compound  symmetry  theory  theoretical band gap [eV]
WOBr$_4$  P1  HSE06  1.83